Computed values

crystal; space group; system; functional; a [angstrom]; length of lattice vector c [angstrom]; mass density [g/cm³]; mean nearest-neighbour distance [angstrom]; shortest center-to-vertex distance in the Cu coordination polyhedron [angstrom]; maximum first-shell bond length around copper [angstrom]; measured
La3CuSnSe7; P63; +1% biaxial strain in the (0001) plane; DFT (r2SCAN); 10.88; 6.295; 5.933; 2.592; 2.382; 2.382; unstrained La3CuSnSe7 (hexagonal, P63): a = 10.721, c = 6.277 Å, density 6.1208 g/cm³ (calculated from X-ray cell)